Within RPBE//r2SCAN+rVV10, the reaction PH3(g) → PH2* + H* (dissociative adsorption) at two neighbouring rebonded atoms at a step's foot (bare Si and bare Si) on clean stepped Si(001)-2×1 with rebonded SB steps (in-plane supercell area 4.73 nm²) (remark: r2SCAN+rVV10 missed its lab check on barriers; a structure isn't fully relaxed; its electronic state is in doubt; other bonds change too; the steps were kept buckled, though a level form with spins is lower in some methods) is found to have a reverse reaction barrier of 1.35 eV.